Computed values

Calculations on a surface Ga atom (bonded to 3 O, and to Cl of the adsorbate; 1.1 Å below the adsorbate-free surface's top heavy atom) beside reacted SiHCl3 (split into Cl2HSi (on O and Zn) and Cl (on Ga)) on bare non-crystalline InGaZnO4 (surface concentration Γ = 0.86 nm⁻²) with PBEsol ΔSCF on r²SCAN+rVV10 geometries (remark: its lab check passed, but had no case like this; one small patch, and a learned potential made the glass; other products may be lower) yield a Ga 2p3/2 binding energy shift relative to the substrate peak of 0.73 eV.